Simulation summary

[ωB97X-D3(BJ)] gaseous CoCl2(AsH3)⁻, triplet, in loosely held pieces, anion of: (arsine)dichlorocobalt: Co partial atomic charge (Hirshfeld) = -0.07 e, least positive Hirshfeld charge at a single Cl center = -0.44 e, maximum Cl partial atomic charge (Hirshfeld) = -0.40 e, unpaired spin population on cobalt from Hirshfeld analysis = 1.93, Hirshfeld spin on each Cl = 0.04
[r²SCAN ΔSCF on r²SCAN+rVV10 geometries] bare Ta(110), C atom (in C5O5W; bonded to O and W, and to 3 Ta of the surface; one of 3 alike) of reacted W(CO)6 (split into C5O5W (on Ta) and CO (on Ta)), coverage 0.81 per nm² (remark: its lab check passed, but had no case like this; other products may be lower): C 1s BE (vs. E_F, one-point calibration to experiment) = 284.40 eV
[r²SCAN+rVV10] GeS2 (amorphous), reaction S-S + HCl → S-Cl + H-S of one molecule with one S-S bond, at one 2.06 Å bond picked as typical, with the attacked S bonded to 1 S and 1 Ge, and the leaving S to 1 S and 1 Ge at an angle of 94° to the bond, in the product (remark: a learned potential made the glass): net atomic charge on the attacked S (Bader) = -0.10 e, atoms-in-molecules (AIM) net charge of the leaving sulfur = -0.29 e, Bader charge on the Cl atom of the molecule = -0.31 e, Bader charge of the transferred hydrogen = 0.03 e
[harmonic transition-state theory on RPBE//rev-vdW-DF2] reaction CH* → C* + H* on Si-terminated HfSi(210) (axes b < c < a) (remark: the surface itself rearranges): 300 °C reverse rate constant per site at unit coverages, log10(k/s⁻¹) = 6.6
[r²SCAN+rVV10] initially bare rutile SnO2(110), after replacing 4.7 O per nm² by S, reaction O(surface) + H2S(g) → S(surface) + H2O(g), 1.29 nm² supercell (remark: not checked against measurements; sensitive to the slab's thickness): integral reaction energy at this coverage, averaged from zero coverage = -0.54 eV, mean reaction energy between 3.1 nm⁻² and this coverage = -0.52 eV
[HSE] monoclinic ZrO2 (space group P21/c), Ge on Zr's site next to N on O's site, in its lowest form at each charge (remark: its two charges lie on unlike sites or axes; a charge isn't stable at this strain; not checked against measurements): Fermi level above E_V at which the stable charge state changes between +1 and -1, with +2% biaxial strain in the (001) plane = 2.155 eV
[HSE06 on r²SCAN geometries] indium zinc oxide (amorphous, 1 In per 2 Zn), O atom (bonded to 2 In and 2 Zn; 2.83 Å from the defect) at interstitial H (charge +1; as a hydroxyl; nearest metals Zn at 2.3 Å, Zn at 2.5 Å, In at 2.7 Å, In at 2.7 Å and In at 2.7 Å) (remark: such values missed their lab check; a learned potential made the glass): ¹⁷O quadrupole coupling constant (C_Q) = -4.18 MHz
[harmonic transition-state theory on rev-vdW-DF2] dissociation of adsorbed N(CH3)2 into adsorbed CH3NCH2 and H on the N-covered, Si-terminated NbSi2(10-12) surface (5.9 N nm⁻²), supercell area of 1.53 nm² (remark: this method missed its lab check on clean surfaces' barriers; the surface itself rearranges; the layer rearranges into a lower form than its reference; the layer has a lower arrangement that the search missed; the barrier may be too low, as DFT didn't follow the whole path): 300 °C reverse rate constant per site at unit coverages, log10(k/s⁻¹) = 2.9
[ωB97X-D3(BJ)] product complex of the gas-phase abstraction Co(acac)2 + NH2 → Co(CH3C(O)CHC(CH2)O)(acac) + NH3, quintet; acac: acetylacetonate: ΔS(298 K, 1 bar) relative to separated reactants = -120.7 J/(mol K), Co···N separation in the additional bonding contact between the reactants = 2.13 Å, Co-N Mayer bond order (extra bond between the reactants) = 0.37, overall charge on the first reactant's atoms by Hirshfeld (stockholder) partitioning = -0.09 e, α minus β electron population on the first reactant's atoms = 3.95
[r²SCAN ΔSCF on HSE06 geometries] nitrided 4H-SiC(11-20)/SiO2 stack, Si atom (bonded to 1 N at 1.78 Å and 3 C at 1.86 to 1.91 Å; 4.7 Å from the defect's centre; 2.2 Å into the 4H-SiC from the interface) at interstitial H (charge -1; 6.8 Å into the 4H-SiC from the interface) in a stack (remark: atoms' shifts narrowly missed their lab check; one small model of the interface; the frozen core made Si's shifts 12% too large in test molecules): Si 2p chemical shift relative to the same atom in the absence of the defect = -0.40 eV
[GGA-PBEsol] OH-terminated α-cristobalite SiO2(101) with 4.9 single Si-OH groups per nm², band of the antisymmetric C-H stretch of CH3 bonded to Hf (2 modes per cell) at the reacting site after the step O-H* + HfCp2Me2 → O-Hf(C5H5)2Me* + CH4, 1.6 nm² surface cell (remark: not checked against measurements; the product may have lower forms): infrared intensity I_⊥ (per cell, field perpendicular to the surface plane) = 7.0 km/mol
[r²SCAN ΔSCF on r²SCAN+rVV10 geometries] α-Al2O3(0001) with mixed termination after chlorination, 5.1 terminal Cl and 5.1 bridging OH per square nanometre, C atom (in C9H21O3Ti; bonded to 3 H and C; one of 6 alike) of the adsorbed product of the step O-H* + Ti(OiPr)4 → O-Ti(OiPr)3* + iPrOH, at a coverage of 0.73/nm² (remark: not checked against measurements; the product may have lower forms): core-level C 1s binding-energy shift (relative to C bonded to 3 H and C in gaseous Ti(OiPr)4) = 1.07 eV, initial-state part of the C 1s shift (relative to C bonded to 3 H and C in gaseous Ti(OiPr)4) = 1.91 eV, final-state (screening) part of the C 1s shift (relative to C bonded to 3 H and C in gaseous Ti(OiPr)4) = -0.84 eV
[r²SCAN with half a core hole] a-In–Ga–Zn–O with cation ratio In:Ga:Zn = 2:1:1, O atom (of those within 4 Å) whose 1s level changes most at an O vacancy (charge +2) (remark: such values missed their lab check; a learned potential made the glass; some sites aren't minima in HSE06; some sites include a lasting rearrangement of the glass): 1σ scatter in the centre of gravity of the oxygen K-edge absorption among 34 sites = 0.31 eV, E_centroid (O K-edge XAS, 528–548 eV, 1 eV broadening, calibrated to expt. ZnO peak, avg. of the 4 sites bonded to 2 In + 1 Ga) = 538.58 eV, centre of gravity of the oxygen K-edge absorption spectrum over 528–548 eV, with 1 eV broadening and calibration to the measured peak of ZnO, averaged across the 4 sites with 2 In, 1 Ga and 1 Zn as bonded neighbours = 538.87 eV, E_centroid (O K-edge XAS, 528–548 eV, 1 eV broadening, calibrated to expt. ZnO peak, avg. of the 3 sites bonded to 2 In + 2 Zn) = 538.50 eV, E_centroid (O K-edge XAS, 528–548 eV, 1 eV broadening, calibrated to expt. ZnO peak, avg. of the 3 sites bonded to 3 In + 1 Ga) = 538.49 eV, centre of gravity of the oxygen K-edge absorption spectrum over 528–548 eV, with 1 eV broadening and calibration to the measured peak of ZnO, averaged across the 6 sites with 1 In, 1 Ga and 1 Zn as bonded neighbours = 538.79 eV
[r²SCAN on HSE06 geometries] germanium, Al-S pair (Al_Ge–S_Ge), at the measured lattice, charge 0, spin 1/2, about C3v symmetry, nucleus: Ge with 4 Ge at 2.45 to 2.46 Å, 2.45 Å from the atom with the most spin, mean of 6 alike (remark: the cell is far too small for this state; sensitive to the k-mesh; the isotropic part lacks core polarization): ⁷³Ge isotropic HF parameter a = -6.36 MHz, ⁷³Ge axial hyperfine parameter b (defined by A∥ = a + 2b) = -0.43 MHz
[r²SCAN+rVV10//rev-vdW-DF2] net deposition reaction 5 TiCl4(gas) + 32 SiHCl3(gas) = Ti5Si3(solid) + 29 SiCl4(gas) + 16 H2(gas) (remark: this method missed its lab check, putting depositions too far uphill): ΔE_rxn (electronic) = 2.83 eV, free energy of reaction, ΔG_r, at 200 °C and a partial pressure of 1 bar for each gas = 1.08 eV, free energy of reaction, ΔG_r, at 300 °C and a partial pressure of 1 bar for each gas = 0.84 eV, free energy of reaction, ΔG_r, at 400 °C and a partial pressure of 1 bar for each gas = 0.58 eV
[LAK on r²SCAN geometries] a-In–Ga–Zn–O with cation ratio In:Ga:Zn = 1:4:1, Ga atom (bonded to 4 O; 3.33 Å from the defect) at an O vacancy holding one H (charge -1; as H on metal; the missing O was bonded to 2 Ga; nearest metals Ga at 1.9 Å, Ga at 2.3 Å, Zn at 2.6 Å, Ga at 2.9 Å and Zn at 3.0 Å) (remark: such values missed their lab check; a learned potential made the glass; metals trap two of the electrons, and in HSE06 such forms are almost never as stable as charge +1): ⁷¹Ga quadrupolar coupling constant C_Q = 12.2 MHz
[rev-vdW-DF2//r²SCAN+rVV10] bare hexagonal La2O3(0001) after exchange of 5.8 O/nm², each for 2 Br, reaction O(surface) + 2 HBr(g) → 2 Br(surface) + H2O(g), 1.20 nm² supercell (remark: not checked against measurements; a rebuilt layer, which a real surface needn't reach): integral reaction energy at this coverage, averaged from zero coverage = -2.69 eV, mean reaction energy between 3.3 nm⁻² and this coverage = -2.63 eV
[r²SCAN] amorphous In-Ga-Zn oxide (In:Ga:Zn = 2:3:1), O atom (bonded to 3 In; 3.86 Å from the defect) at an O vacancy holding two H (charge 0; as two H on metals; the missing O was bonded to 1 In and 2 Ga; nearest metals Ga at 2.0 Å, In at 2.1 Å, Ga at 2.5 Å, In at 3.0 Å and Ga at 3.4 Å) (remark: such values missed their lab check; a learned potential made the glass): ¹⁷O quadrupole coupling constant (C_Q) = 4.88 MHz, quadrupolar asymmetry = 0.07
[r²SCAN+rVV10] Si0.5Ge0.5(100)-(2×1), with one F on each dimer atom, etch step (*Si)SiF3 + F(g) → *Si• + SiF4(g) (F• breaking the last Si-Si back bond; once the site has reacted with 2 F2), starting bonds around one Si of the site, in Å: r(Si–F) = 1.56, 1.58 and 1.59, r(Si–Si) = 2.34, lateral cell area 1.22 nm² (remark: this method missed its lab check on barriers; its electronic state is in doubt; no saddle was found; one random arrangement of the alloy; semilocal DFT tends to lower or remove radicals' barriers): E_a,overall (largest rise from any state to a later one, incl. desorption) = 0.55 eV
[DD-PBE0 on HSE06 geometries] diamond cubic Si (space group Fd-3m), Ga on Si's site next to interstitial Mn, charge 0, spin 2, about Cs symmetry, nucleus: Si with 4 Si at 2.34 to 2.43 Å and 1 Mn at 2.45 Å, 2.45 Å from the atom with the most spin: Voronoi atomic spin population ρ = 0.046 electrons
[RPBE//r²SCAN+rVV10] hydroxylated monoclinic HfO2(001), with 7.6 bridging OH per nm², reaction O-TaCl4* + H2O → O-TaCl3(OH)* + HCl (co-reactant's ligand exchange; following O-H* + TaCl5 → O-TaCl4* + HCl; the grafted Ta is bonded to two O of the surface), cell area 1.06 nm² (remark: r2SCAN+rVV10 missed its lab check on barriers; a higher saddle may lie on the way; the barrier may be largely the molecule's release from another site): E_act (adsorbed reactants → TS) = 0.77 eV, TS energy relative to isolated reactants = 0.26 eV, reverse barrier from an intermediate = 0.32 eV
[LAK on r²SCAN geometries] amorphous In-Ga oxide (In:Ga = 1:2), In atom (bonded to 6 O; 3.19 Å from the defect) at interstitial H (charge +1; as a hydroxyl; nearest metals Ga at 2.5 Å, In at 2.9 Å, In at 2.9 Å, Ga at 3.0 Å and Ga at 3.2 Å) (remark: such values missed their lab check, which had only other elements; a learned potential made the glass; the structure isn't a minimum in HSE06; the sign means little, as η is near 1): ¹¹⁵In C_Q = 187 MHz
[rev-vdW-DF2] clean wurtzite ZnO(10-10), ordered monolayer of the phosphonic acid C12H11O3P (R-PO(OH)2 → RPO3H* + H*, R = biphenyl-4-yl, H* on a surface anion) (remark: this kind of calculation missed its lab check; at one density or more, protons moved, so the layer isn't quite the equation's product): optimal packing density among 2.39, 2.98 and 3.98 (lowest energy per molecule) = 2.98 molecules/nm²
[r²SCAN] GaAs (space group F-43m), interstitial Cu at the perfect screw dislocation, Burgers vector 1/2⟨110⟩, line along ⟨110⟩, core structure: glide set, reconstructed with a double period, one defect per 16.0 Å of line (remark: this method missed its lab check in Si; the core shifts or is rebuilt, so it depends on the defects' spacing): binding energy to the dislocation (positive = attractive) at a Fermi level 0.14 eV above the VBM = 0.96 eV, binding energy to the dislocation (positive = attractive) at a Fermi level 0.79 eV above the VBM = 1.50 eV
[rev-vdW-DF2//r²SCAN+rVV10] θ-TaN(0001) with Ta termination, bare, etch step NF3(g) → 2 F (each on 3 Ta) + NF (on 3 Ta) (NF3 breaking its N-F bond), 0.89 nm² supercell (remark: not checked against measurements; its electronic state is in doubt; the surface is metastable, as it has a lower form): E_ads before reaction (negative = bound) = -0.39 eV, reaction energy with the separated reactants as the zero of energy = -11.25 eV
[rev-vdW-DF2] surface reaction CoH(PF3)4_ads → CoH(PF3)3_ads + PF3_ads at the Co/Si-terminated (110) surface of CoSi2: Co-P bond length in the transition state (breaking bond) = 3.48 Å, ν_imag of the transition state (magnitude, slab frozen) = 50 cm-1, total net Bader charge of the adsorbed species in the TS geometry = -0.28 e, ZPE difference between transition state and initial state = -0.10 eV
[r²SCAN-D4/SMD//B3LYP-D4 with no outer waters and a literature proton hydration energy] dissociation of [Ba(C2H3O2)(H2O)8]⁺ into [Ba(C2H3O2)(OH)(H2O)4], 3 H2O and H⁺ in aqueous solution, ligand, in any protonation state: acetate (remark: the same calculation in ωB97M-V/SMD missed its lab check; the method's mean absolute error on like measurements is 4.0 log units): −log₁₀ K_a (T = 25 °C) = 17.3
[r²SCAN ΔSCF] amorphous Ga-Zn oxide (Ga:Zn = 1:2), Ga atom (with a share of the trapped electrons; neighbours O at 1.87, 1.91 and 1.98 Å; nearest metal Zn at 2.37 Å; 2.91 Å from the defect) at interstitial H (charge -1; as a hydroxyl; nearest metals Zn at 2.3 Å, Zn at 2.4 Å, Zn at 2.4 Å, Zn at 2.7 Å and Ga at 2.9 Å) (remark: not checked against measurements; a learned potential made the glass; it may ionize in a larger cell; metals trap two of the electrons, and in HSE06 such forms are almost never as stable as charge +1; includes a lasting rearrangement of the glass; without the cell's charged background, about 0.2 eV higher per unit of positive charge): Ga 2p core-level binding energy shift relative to the Ga average in the defect-free film = -0.84 eV
[RPBE on r²SCAN+rVV10 geometries] a shorted capacitor of polar (Pca21) Hf0.5Zr0.5O2 (001) between O-ended RuO2(100) electrodes, 8 cation planes thick, ordered alloy, rutile RuO2 strained to fit the film, abrupt single-domain model, polarization counted from cubic fluorite, with 1/2 O added for each outermost cation at its top interface, polarized away from the top interface (remark: not checked against measurements; sensitive to spin; the film became distorted at an interface): E_z in the film (+z along the out-of-plane polarization) = -9.7 MV/cm
[r²SCAN+rVV10] GaN(0001) with a mixed termination of 75% Ga–OH and 25% Ga–H2O, after Br replaces 5.7 × 10¹⁴ OH per cm², 1.05 nm² supercell (remark: a rebuilt layer, which a real surface needn't reach; the polar slab has an unscreened field; the starting surface has a lower form): broken back-bond count per simulation cell = 6
[ωB97M-V/SMD//B3LYP-D4] aqueous-phase rupture of the Si-H bond of the Si model Si(SiH3)(OH)2-H by HF accompanied by H3O⁺, explicit solvation by 3 extra waters, 1 molar etchant in preassociated form, associative channel (remark: this method missed its lab check): ΔG of the reactant complex vs. separated reactants (25 °C) = 23.0 kJ mol⁻¹, free energy of TS1 with respect to the isolated reactants at 25 °C (Si–F formation with 3 H transfers) = 50.7 kJ mol⁻¹, free energy ΔG of the reaction intermediate referenced to infinitely separated reactants (adduct, 25 °C) = 6.1 kJ mol⁻¹, G_rel of TS2 (Si-H scission, 2 H transfers, T = 25 °C, isolated reactants as zero) = 67.5 kJ mol⁻¹, relative Gibbs energy of the post-reaction complex (25 °C, separated reactants as zero) = -89.5 kJ mol⁻¹
[HSE] cristobalite-like GeSe2 (space group I-42d), Te on Se's site: maximum stable charge state = 1 e